Crystal	Symmetry	System	Theory	Remark	Result
clean tantalum (110) surface	-	ordered monolayer of the phosphonic acid C11H26NO3P (R-PO(OH)2 → RPO3H* + ½ H2, R = 11-aminoundecyl), surface density 5.21 molecules per nm², 2 in each cell	optB88-vdW on rev-vdW-DF2 geometries	not checked against measurements	energy of reaction per attached molecule starting from the unfunctionalised substrate and the gas (negative if downhill) -4.43 eV
monoclinic (P21/c) HfO2 with Ba on 6.25% of the cation sites and W on 6.25% of the cation sites	-	stress-free, one quasi-random Hf28Ba2W2O64 cell	r²SCAN+rVV10	-	average low-frequency dielectric constant at constant strain 21.9; smallest principal component of the clamped static dielectric tensor 17.7; middle eigenvalue of the static dielectric tensor at fixed strain 22.6; largest eigenvalue of the static dielectric tensor at fixed strain 25.2
Ru₂Al₃	I4/mmm	substitutional titanium on the ruthenium site	optB86b-vdW on r²SCAN geometries	not checked against measurements	solution energy of Ti relative to bulk Ti and bulk Ru 0.92 eV
Ru-substituted 2H-MoTe₂ (P63/mmc, 4.17% of Mo replaced, N_Ru = 5.4×10²⁰ cm⁻³)	-	bulk layered crystal, periodic array of neutral dopants, at the undoped r2SCAN+rVV10 lattice, site symmetry mm2	r²SCAN+rVV10	not checked against measurements; another form is close in energy, and other methods may prefer it	average distance from Ru to its nearest neighbors 2.668 Å; shortest distance from Ru to an atom in its first coordination shell 2.590 Å; longest first-neighbour distance around the ruthenium atom 2.707 Å; deviation of the ruthenium position from the ideal site 0.33 Å; mean nearest-neighbour distance at the substitution site in the pristine host 2.722 Å; average relative change in lattice parameter for an unconstrained cell 0.027 %